DFT results

RPBE//rev-vdW-DF2 predicts that the elementary step Ru(acac)2(CO)2(ads) → Ru(acac)(CO)2(ads) + acac(ads) on H-precovered Ru(0001) (5.0 H/nm²) (1.59 nm² cell, acac: acetylacetonate) (remark: the search may have missed a lower arrangement of the layer; DFT didn't follow the whole path; the clean surface's value is doubtful) has a TS energy shift, covered minus clean surface, gas-referenced of 0.21 eV.
optB88-vdW//rev-vdW-DF2 gives the reaction Ir(MeCp)(cod)* → Ir(MeCp)* + cod* on Ir(211) precovered with 7.7 O per nm² (1.82 nm² cell, cod: 1,5-cyclooctadiene) (remark: the same calculation in rev-vdW-DF2 missed its lab check on clean surfaces' barriers; DFT didn't follow the whole path; it binds differently on the clean surface; the clean surface's value is doubtful) a TS energy shift, covered minus clean surface, gas-referenced of 1.86 eV.
RPBE//rev-vdW-DF2 predicts that the splitting of surface-bound WOCl4 into adsorbed WOCl3 and one chlorine adatom on the silicon-terminated (112) face of tetragonal WSi2 precovered with 18.5 tungsten atoms per square nanometer (1.24 nm² surface supercell) (remark: the layer is metastable; the clean surface was searched harder than the layer; the clean surface's value is doubtful; further bonds break past the saddle; the top lies below the separated reactants or products) has a TS energy shift, covered minus clean surface, gas-referenced of -4.97 eV.
r2SCAN+rVV10//rev-vdW-DF2 gives the SiH3CH3* → SiH2CH3* + H* step on Si-terminated t-MoSi2(112) at a PF3 precoverage of 4.0 nm⁻² (1.24 nm² surface supercell) (remark: the same calculation in rev-vdW-DF2 missed its lab check on clean surfaces' barriers; the layer has a lower arrangement that the search missed; the surface itself rearranges; counts from the reactant's rearranged layer; the top may be too high, as its layer is in a higher form than the reactant's; the search may have missed a lower arrangement of the layer; only an estimate, as no saddle converged; it binds differently on the clean surface) a TS energy shift, covered minus clean surface, gas-referenced of 0.26 eV.
optB88-vdW//rev-vdW-DF2 gives the reaction N2H4* → NH2NH* + H* on Rh(211) precovered with 1.7 acac per nm² (1.78 nm² cell, acac: acetylacetonate) (remark: the same calculation in rev-vdW-DF2 missed its lab check on clean surfaces' barriers; the clean surface's cell may differ in width) a TS energy shift, covered minus clean surface, gas-referenced of 0.05 eV.
RPBE//rev-vdW-DF2 gives SiH2Cl2* dissociation to SiH2Cl* and Cl* on the Co/Si-terminated CoSi(100) surface at a preadsorbed CO coverage of 3.4 nm⁻² (1.17 nm² surface supercell) (remark: the barrier may be too high, as the path starts above the reactants' lowest state; the clean surface's value is doubtful) a TS energy shift, covered minus clean surface, gas-referenced of 0.39 eV.
rev-vdW-DF2 predicts that HCOOH* → HCOO* + H* on EtCp-precovered Mo(110) (2.3 EtCp/nm²) (1.75 nm² surface supercell) (remark: this method missed its lab check on clean surfaces' barriers; the clean surface's cell may differ in width) has a TS energy shift, covered minus clean surface, gas-referenced of 0.01 eV.
optB88-vdW//rev-vdW-DF2 predicts that the reaction Ru(acac)3* → Ru(acac)2* + acac* on Al-terminated RuAl(100) precovered with 14.9 Al per nm² (1.61 nm² cell, acac: acetylacetonate) (remark: the same calculation in rev-vdW-DF2 missed its lab check on clean surfaces' barriers; the layer is metastable; the clean surface's value is doubtful; it binds differently on the clean surface) has a TS energy shift, covered minus clean surface, gas-referenced of -0.59 eV.
rev-vdW-DF2 predicts that the surface reaction SiH4* + F* ⟶ SiH3* + HF* over Si-terminated NbSi2(10-12) with 16.3 nm⁻² of preadsorbed F (1.53 nm² surface supercell) (remark: this method missed its lab check on clean surfaces' barriers; the layer has a lower arrangement that the search missed; the surface itself rearranges; the layer rearranges into a higher form than its reference, and a lower one may exist; may include a further rebuilding of the surface; only an estimate, as no saddle converged; it binds differently on the clean surface) has a TS energy shift, covered minus clean surface, gas-referenced of 2.17 eV.
RPBE//rev-vdW-DF2 gives the Ni(CH2CHCH2)2* → Ni(CH2CHCH2)* + CH2CHCH2* step on a mixed Ni/Si-terminated NiSi(111) slab carrying 5.2 co-adsorbed Cl per nm² (1.16 nm² surface supercell) (remark: the layer rearranges into a higher form than its reference, and a lower one may exist; the search may have missed a lower arrangement of the layer; it binds differently on the clean surface) a TS energy shift, covered minus clean surface, gas-referenced of 1.58 eV.
optB88-vdW//rev-vdW-DF2 predicts that bond scission in MoOCl4* yielding MoCl4* + O* on Si-terminated Mo3Si(110) after adsorption of an additional 8.9 Si atoms nm⁻² (1.35 nm² surface supercell) (remark: the same calculation in rev-vdW-DF2 missed its lab check on clean surfaces' barriers; the surface itself rearranges; only an estimate, as no saddle converged; it binds differently on the clean surface) has a TS energy shift, covered minus clean surface, gas-referenced of 2.15 eV.
r2SCAN+rVV10//rev-vdW-DF2 gives the reaction SiH3Cl* → SiH3* + Cl* on Si-terminated C54-TiSi2(111) precovered with 3.9 (Cp) per nm² (1.82 nm² surface supercell) (remark: the same calculation in rev-vdW-DF2 missed its lab check on clean surfaces' barriers; the layer has a lower arrangement that the search missed; the surface itself rearranges; DFT didn't follow the whole path; the clean surface's value is doubtful; the clean surface's cell may differ in width; it binds differently on the clean surface) a TS energy shift, covered minus clean surface, gas-referenced of 0.83 eV.
r2SCAN+rVV10//rev-vdW-DF2 gives the reaction OH* → H* + O* on Al/Rh-terminated RhAl(110) precovered with 8.9 O per nm² (1.01 nm² surface supercell) (remark: the same calculation in rev-vdW-DF2 missed its lab check on clean surfaces' barriers; the barrier may be too high, as the path starts above the reactants' lowest state; the surface itself rearranges; the layer rearranges into a higher form than its reference, and a lower one may exist; may include a further rebuilding of the surface) a TS energy shift, covered minus clean surface, gas-referenced of 0.46 eV.
optB88-vdW//rev-vdW-DF2 predicts that H2O(ads) → OH(ads) + H(ads) on Si-terminated PtSi(011), axes b < a < c, at an O precoverage of 7.6 nm⁻² (1.58 nm² surface supercell) (remark: the same calculation in rev-vdW-DF2 missed its lab check on clean surfaces' barriers; the layer has a lower arrangement that the search missed; the surface itself rearranges; counts from the reactant's rearranged layer; may include a further rebuilding of the surface) has a TS energy shift, covered minus clean surface, gas-referenced of -0.15 eV.